Calculations on Ti(NH2)I(ads) → Ti(NH2)(ads) + I(ads) on TiN(100) with mixed N/Ti termination with RPBE//rev-vdW-DF2 (remark: this method puts whole depositions too far uphill) yield a reaction energy (each species adsorbed separately) of 1.32 eV.

Calculations on the dissociation of SnF3Cl into SnF3 and Cl in the gas phase with B2GP-PLYP-D3(BJ)//ωB97X-D3(BJ) (remark: not checked against measurements) yield a bond dissociation energy at 0 K of 3.51 eV.

With HSE06-D3(BJ), we obtain for the band of the rock of NH2 bonded to Si (4 modes per cell) at the reacting site after the step N-H* + HfCl4 → N-HfCl3* + HCl on α-cristobalite SiO2(101) with 4.9 NH2 per nm² (1.6 nm² cell) (remark: such values missed their lab check in r2SCAN+rVV10; one of several forms of this termination; the product may have lower forms; less sure, as it couples to atoms that were held) a harmonic wavenumber (intensity-weighted mean) of 871 cm-1.

With hybrid DFT (HSE06), we obtain for Al on Ga's site next to a vacancy of Ga in wurtzite GaN (P63mc) (charge 0, spin 3/2, about Cs symmetry, nucleus: N with 1 Al at 1.87 Å and 2 Ga at 1.92 Å, 3.51 Å from the atom with the most spin) a principal ¹⁴N hyperfine value (smallest in size) of 2.04 MHz, a principal ¹⁴N hyperfine value (middle in size) of 2.15 MHz, a principal ¹⁴N hyperfine value (largest in size) of 30.2 MHz and a core-polarization part of the isotropic ¹⁴N hyperfine coupling of -9.65 MHz.

With ωB97M-V//ωB97X-D3(BJ), we obtain for the gas-phase dissociation Ru(CO)(CNMe)⁺ → Ru(CO) + CNMe⁺ (CNMe: methyl isocyanide) (remark: not checked against measurements; unsure, as CCSD(T) disagrees) a dissociation energy at 0 K of 6.85 eV.

With ωB97X-D3(BJ), we obtain for gaseous BFCl2 (name: dichlorofluoroborane) a harmonic wavenumber (mode 1 of 6 in ascending order) of 267 cm-1, a harmonic wavenumber (mode 2 of 6 in ascending order) of 366 cm-1, a harmonic wavenumber (mode 3 of 6 in ascending order) of 529 cm-1, a harmonic wavenumber (mode 4 of 6 in ascending order) of 568 cm-1, a harmonic wavenumber (mode 5 of 6 in ascending order) of 1018 cm-1 and a harmonic wavenumber (mode 6 of 6 in ascending order) of 1339 cm-1.

Calculations on a Ga atom (with a share of the trapped electrons; neighbours O at 1.88, 1.96, 1.97 and 2.18 Å; nearest metal Ga at 2.41 Å; 3.43 Å from the defect) at interstitial H (charge -1; as a hydroxyl; nearest metals Ga at 2.2 Å, Ga at 2.7 Å, Ga at 3.0 Å, Ga at 3.2 Å and Ga at 3.3 Å) in amorphous Ga2O3 with HSE06 on r²SCAN geometries (remark: such values missed their lab check; a learned potential made the glass; metals trap two of the electrons, and in HSE06 such forms are almost never as stable as charge +1; includes a lasting rearrangement of the glass) yield a quadrupole coupling C_Q of ⁷¹Ga of -27.6 MHz and a field-gradient asymmetry η of 0.40.

With DFT (r2SCAN), we obtain for an In atom (bonded to 5 O; to 4 O without the defect; 3.32 Å from the defect) at interstitial H (charge +1; as a hydroxyl; nearest metals Zn at 2.5 Å, Zn at 2.5 Å, In at 2.7 Å, In at 2.9 Å and Zn at 3.1 Å) in amorphous InZnO_x (In/Zn = 1/2) (remark: not checked against measurements; a learned potential made the glass; includes a lasting rearrangement of the glass; without the cell's charged background, about 0.2 eV higher per unit of positive charge; with the core hole its sign may differ) an initial-state In 1s binding-energy shift (relative to its element's mean in the defect-free film) of 0.21 eV and an initial-state In 1s binding-energy shift (relative to the same atom without the defect) of -0.20 eV.

Calculations on an ordered monolayer of the amine C12H27N (R-NH2 → RNH2*, R = dodecyl) on pristine Mo(110) (4.09 molecules per nm², 2 per cell) with rev-vdW-DF2 (remark: this kind of calculation missed its lab check; such changes were mostly too negative) yield a change in work function on coating of -2.45 eV.

Calculations on HCl on bare beta-Si3N4(0001) (coverage 0.67 per nm², intact) with ωB97M-V//r²SCAN+rVV10 (remark: not checked against measurements; the surface is metastable, as it has a lower form; at best metastable, as a reacted form is lower in r2SCAN+rVV10) yield an adsorption energy (negative if bound) of -0.74 eV.

With r²SCAN + one-dimensional multiphonon theory with HSE06 coupling, we obtain for a Te_O center in baddeleyite (zirconium dioxide) (on the O site with 3 Zr neighbours at a mean 2.09 Å, net spin 1 μB at charge +3 and 0 μB at charge +2, in a metastable form at charge +3) (remark: it has rearranged away from the named sites; one charge is never the lowest (negative U); other routes probably dominate; such values missed their lab check badly, and real capture can be far faster) a direct multiphonon capture cross-section at 300 K (electron capture at charge +3) of 1.9e-23 cm².

With RPBE//rev-vdW-DF2, we obtain for the reaction Ni(CH2CHCH2)(Cp)* → Ni(CH2CHCH2)* + (Cp)* on Ni/Si-terminated NiSi(111) precovered with 13.0 Si per nm² (1.16 nm² cell) (remark: the clean surface was searched harder than the layer; DFT didn't follow the whole path; it binds differently on the clean surface; the clean surface's value is doubtful) an energy of the transition state less that on the clean surface, both relative to the gas of 1.32 eV.

With unimolecular rate theory on PBE0-D3(BJ), we obtain for gaseous Si(CH3)3(N(CH3)2) (10 Pa in 100 Pa of N2) (remark: the same calculation in ωB97M-V missed its lab check on main-group rates; faster routes may be missing) a log10 of an upper bound on the total one-step unimolecular decomposition rate in s⁻¹ (100 °C) of -28.0, a log10 of an upper bound on the total one-step unimolecular decomposition rate in s⁻¹ (200 °C) of -17.9, a log10 of an upper bound on the total one-step unimolecular decomposition rate in s⁻¹ (300 °C) of -11.4, a log10 of an upper bound on the total one-step unimolecular decomposition rate in s⁻¹ (400 °C) of -6.8 and a temperature at which an upper bound on the total one-step unimolecular decomposition rate reaches 0.01 s⁻¹ of 550 °C.

With HSE06-D3(BJ)//r²SCAN+rVV10, we obtain for MoO2Cl2 adsorbed on a full inhibitor layer of isopropanol (bound by iPrOH + OH* → C3H7O* + H2O; 3.6 per nm²), less one molecule per cell, on amorphous Al2O3 film surface with an areal OH density of 7.2/nm² (1.11 nm² cell) (remark: not checked against measurements; one patch of a glass that a learned potential made; the slab has a lower form) a molecular adsorption energy (negative if bound) of -1.32 eV.

Calculations on C15 NaPt2 (Fd-3m) (r2SCAN structure) with r²SCAN + Boltzmann transport with a constant mean free path (remark: not checked against measurements) yield a transverse orbital magnetoresistance Δρ/ρ (averaged over three axes, with field times mean free path at 100 T nm) of 1.5 %, a transverse orbital magnetoresistance Δρ/ρ (averaged over three axes, with field times mean free path at 1000 T nm) of 37 %, a longitudinal orbital magnetoresistance Δρ/ρ (averaged over three axes, with field times mean free path at 100 T nm) of 0.68 % and a longitudinal orbital magnetoresistance Δρ/ρ (averaged over three axes, with field times mean free path at 1000 T nm) of 14 %.

Calculations on the gas-phase reaction of W(CO)5 with NH3 giving the oxidative-addition product WH(NH2)(CO)5 with transition-state theory with Eckart tunneling on PBE0-D3(BJ)//ωB97X-D3(BJ) (remark: the same calculation in ωB97M-V missed its lab check on rates; may be far slower at low pressure; the pair may be trapped as a complex) yield a log10 of the rate constant in cm³ molecule⁻¹ s⁻¹ (100 °C, high-pressure limit) of -25.0, a log10 of the rate constant in cm³ molecule⁻¹ s⁻¹ (200 °C, high-pressure limit) of -22.5, a log10 of the rate constant in cm³ molecule⁻¹ s⁻¹ (300 °C, high-pressure limit) of -20.8 and a log10 of the rate constant in cm³ molecule⁻¹ s⁻¹ (400 °C, high-pressure limit) of -19.5.